Computed values

DFT-PBE run on CaGe2F6 [Pmn2_1, no. 31] finished: ΔEf = -2.72 eV/atom
DFT-r2SCAN run on RhGdC6 [P-62m, no. 189] finished: ΔEf = -0.15 eV/atom
HSEsol run on TaAgFr2S4 [Fddd, no. 70] finished: ΔEf = -1.16 eV/atom
r²SCAN+U run on Pt2NiMgO6 [Cmmm, no. 65] finished: ΔEf = -1.29 eV/atom
DFT-PBE run on Os2WB6 [P6_3/mmc, no. 194] finished: ΔEf = -0.28 eV/atom
HSEsol run on NbKS2 [P-6m2, no. 187] finished: ΔEf = -1.40 eV/atom
DFT-r2SCAN run on PdNa2Te2 [C2/m, no. 12] finished: ΔEf = -0.81 eV/atom
r²SCAN+U run on NaV4O10 [Pna21] finished: ΔEf = -2.34 eV/atom
DFT-r2SCAN run on BiSbS2F2 [Cmc2_1, no. 36] finished: ΔEf = -1.29 eV/atom
DFT-PBE run on BaCs4S3 [Cmcm, no. 63] finished: ΔEf = -1.19 eV/atom
r²SCAN+rVV10 run on Li3WO3F3 [I4/mmm] finished: ΔEf = -2.80 eV/atom
vdW-DF3-opt2 run on CuBi2O2Br3 [Cmcm, no. 63] finished: ΔEf = -0.97 eV/atom
DFT-r2SCAN run on HgSrSiS4 [I-4, no. 82] finished: ΔEf = -1.14 eV/atom
DFT-PBE run on PtOs3Y2 [P6_3/mmc, no. 194], no spin finished: ΔEf = -0.48 eV/atom
DFT-r2SCAN run on ZrTa2Os2Ir [Cmmm] finished: ΔEf = -0.43 eV/atom
r²SCAN+rVV10 run on BiCaNaO3 [P3_1, no. 144] finished: ΔEf = -2.08 eV/atom
DFT-r2SCAN run on Sr2Na2NCl3 [R-3m, no. 166] finished: ΔEf = -1.89 eV/atom
DFT-r2SCAN run on SrB2C2 [P4/mbm, no. 127] finished: ΔEf = -0.36 eV/atom
r²SCAN+rVV10 run on Rb2N3Br [P4/mbm, no. 127] finished: ΔEf = -0.83 eV/atom
DFT-r2SCAN run on AuSrSb [P6_3/mmc, no. 194] finished: ΔEf = -1.02 eV/atom
DFT-r2SCAN run on U2SrO6 [P3_112, no. 151], no spin finished: ΔEf = -3.42 eV/atom
DFT-r2SCAN run on ScCoNi2 [P63/mmc] finished: ΔEf = -0.22 eV/atom
DFT-r2SCAN run on W3As2O12 [P31m, no. 157] finished: ΔEf = -1.99 eV/atom
DFT-r2SCAN run on NaZnH3 [C2/c] finished: ΔEf = -0.15 eV/atom